First-principles data

GaN(0001) with 75% of the surface Ga atoms terminated by NH2 and 25% by NH3, after replacement of 8.6 NH2/nm² with Br (1.05 nm² cell) was studied in HSE06//r2SCAN+rVV10 (remark: a rebuilt layer, which a real surface needn't reach; the polar slab has an unscreened field), where its ΔV_vac relative to the unmodified surface, referenced to the bulk-like potential in the slab interior equals 2.66 eV. Within r2SCAN+rVV10, Cl-exchanged Ge(100)-(2×1):H (one H per dimer atom) with 4.7 H per nm² converted to Cl (1.28 nm² cell) (remark: this method missed its lab check on level shifts) is found to have a ΔV_vac relative to the unmodified surface, referenced to the bulk-like potential in the slab interior of 1.34 eV. Within HSE06//r2SCAN+rVV10, α-quartz SiO2(10-10) with 7.6 vicinal silanols per nm², after replacing 5.3 OH per nm² by Cl (1.31 nm² cell) is found to have a ΔV_vac relative to the unmodified surface, referenced to the bulk-like potential in the slab interior of 0.16 eV. Within RPBE//r2SCAN+rVV10, initially bare β-Si3N4(10-10), after replacing 0.8 N per nm² by 3 Br each (1.32 nm² cell) (remark: a rebuilt layer, which a real surface needn't reach) is found to have a ΔV_vac relative to the unmodified surface, referenced to the bulk-like potential in the slab interior of -0.08 eV.